Calculated properties

When a surface O atom (bonded to 2 Hf, and to Hf of the adsorbate; level with the adsorbate-free surface's top heavy atom) beside the adsorbed product of the step HfCl4 → HfCl3* + Cl* on pristine (-111) facet of m-HfO2 (θ = 0.76 nm⁻²) is calculated with r2SCAN ΔSCF on r2SCAN+rVV10 geometries (remark: its lab check passed, but had no case like this; the product may have lower forms), the EB(O 1s) (adsorbate-free surface E_vac = 0, calibrated to one experimental line) is 535.44 eV, the binding energy offset of the oxygen 1s photoemission peak from the substrate's own peak is -0.05 eV, the initial-state component of the O 1s binding energy shift with respect to the substrate line is -0.18 eV and the relaxation contribution to the O 1s chemical shift with respect to the substrate peak is 0.13 eV. We ran LAK ΔSCF on r2SCAN geometries on an O atom (bonded to 3 Hf at 2.00 to 2.18 Å; 4.3 Å into the monoclinic HfO2(010) from the electrode's outer plane) in a stack of stack of HfO2 (monoclinic, (010) orientation) between TiN(001) electrodes with its oxygen content raised by 3.7 atoms/nm² (remark: atoms' shifts narrowly missed their lab check; one small model of the interface; the oxide's binding energies are probably too high) and found that its O 1s CEBE (zero at EF, scale calibrated to one measured line) is 530.58 eV. We ran HSE06 ΔSCF on r2SCAN+rVV10 geometries on an O atom (bonded to O and Si of the surface) of adsorbed atomic O on dried a-SiO2 slab with a free OH coverage of 1.4 nm⁻² and strained Si exposed at the surface (θ = 0.69 nm⁻²) (remark: its lab check passed, but had no case like this; one small patch, and a learned potential made the glass; the surface is metastable, as it has a lower form; a bond of the surface opens; less sure, as electrons probably drifted into a level that the hole pulls down) and found that its EB(O 1s) (adsorbate-free surface E_vac = 0, calibrated to one experimental line) is 539.58 eV and its binding energy offset of the oxygen 1s photoemission peak from the substrate's own peak is 1.42 eV. We ran PBEsol ΔSCF on r2SCAN+rVV10 geometries on a surface O atom (bonded to Ir, and to C of the adsorbate; 0.8 Å above the adsorbate-free surface's top heavy atom) beside reacted CF2 (split into CF (on Ir and O) and F (on Ir)) on Ir(111), with a quarter layer of O in fcc hollows (2×2) (coverage 0.98 per nm²) (remark: its lab check passed, but had no case like this; other products may be lower) and found that its oxygen 1s electron binding energy below the Fermi level after calibration against a single experimental peak is 531.17 eV. When an O atom (bonded to H and C) of intact adsorbed hexafluoroacetylacetone (enol) on bare RuAl(110) (coverage 1.00 per nm²) is calculated with r2SCAN ΔSCF on r2SCAN+rVV10 geometries (remark: its lab check passed, but had no case like this), the oxygen 1s electron binding energy below the Fermi level after calibration against a single experimental peak is 532.74 eV. When a surface O atom (bonded to 2 Ti, and to Ti of the adsorbate; 1.2 Å below the adsorbate-free surface's top heavy atom) beside the adsorbed product of the step O-H* + O-Ti(NMe2)3* → (O)2Ti(NMe2)2* + HNMe2 (earlier: Ti(NMe2)4 binds at O-H and loses NMe2 as HNMe2) on hydroxylated (001) surface of anatase TiO2 with 4.7 terminal OH groups per nm² (θ = 0.78 nm⁻²) is calculated with PBEsol ΔSCF on r2SCAN+rVV10 geometries (remark: its lab check passed, but had no case like this; the real surface's full reconstruction is left out; the product may have lower forms), the EB(O 1s) (adsorbate-free surface E_vac = 0, calibrated to one experimental line) is 535.07 eV and the binding energy offset of the oxygen 1s photoemission peak from the substrate's own peak is -0.62 eV. We ran LAK ΔSCF on r2SCAN geometries on the mean line of the regular O atoms 3 to 5.5 Å from the metal in the amorphous ZrO2 in a stack of amorphous ZrO2 between TiN(001) electrodes with 5.2 more O per nm² (remark: one small model of the interface; the oxide's binding energies are probably too high) and found that its O 1s CEBE (zero at EF, scale calibrated to one measured line) is 529.97 eV. When a surface O atom (bonded to 3 Mg, and to Si of the adsorbate; 0.2 Å above the adsorbate-free surface's top heavy atom) beside the adsorbed product of the step O-H* + SiMe3(NMe2) → O-SiMe3* + HNMe2 on (111) facet of MgO, hydroxylated to 13.1 bridging OH per nm² (θ = 1.09 nm⁻²) is calculated with PBEsol ΔSCF on r2SCAN+rVV10 geometries (remark: its lab check passed, but had no case like this; the product may have lower forms), the EB(O 1s) (adsorbate-free surface E_vac = 0, calibrated to one experimental line) is 533.75 eV and the binding energy offset of the oxygen 1s photoemission peak from the substrate's own peak is 1.39 eV.